First-principles data

Q: What does RPBE give for an O vacancy near the interface of SiO2 on polar 4H-SiC surfaces (3.1 Å into the amorphous SiO2 from interface 1, the Si face, (0001), of 4H-SiC against SiO2, total charge 0, reaction: Si-Si + NH3 → Si-NH2 + H-Si) (remark: one path at one site in one model; the bonds that change differ from those named; an end point may not be fully relaxed; the reactants have a lower arrangement; not checked against measurements)?
A: The E_IS − E(site⁰) − E(NH3, gas) is 1.49 eV.